{"formula": "half-Heusler TaCoSn", "sg": "F-43m", "xc": "DFT-PBEsol", "bulk modulus B0 [GPa]": 182}
{"formula": "cubic Mg8Sn3Ge", "sg": "Pm-3m", "xc": "DFT-PBEsol", "bulk modulus B0 [GPa]": 46}
{"formula": "trigonal HgZnS2", "sg": "P3m1", "xc": "DFT-PBEsol", "bulk modulus B0 [GPa]": 66}
{"formula": "zinc(II) oxide (ZnO)", "case": "under biaxial strain of -0.5% in the (0001) plane", "measured": "unstrained ZnO (wurtzite, P63mc): bulk modulus = 142.56 GPa (single crystal, 298 K, adiabatic, Hill average, ultrasonic pulse)", "xc": "DFT-PBEsol", "bulk modulus B0 [GPa]": 150}
{"formula": "cubic K2NaRhF6", "sg": "Fm-3m", "xc": "CHGNet 0.3.0 (machine-learned potential)", "bulk modulus B0 [GPa]": 42}
{"formula": "cubic rubidium selenide", "case": "under 0.5 GPa", "xc": "DFT-PBEsol", "bulk modulus B0 [GPa]": 18}
{"formula": "tetragonal SrCd2Ge2", "sg": "I4/mmm", "xc": "PET-OMAD-S (machine-learned potential)", "bulk modulus B0 [GPa]": 50}
{"formula": "cubic Co3OsAl4", "sg": "Im-3m", "xc": "PET-OMAD-S (machine-learned potential)", "bulk modulus B0 [GPa]": 195}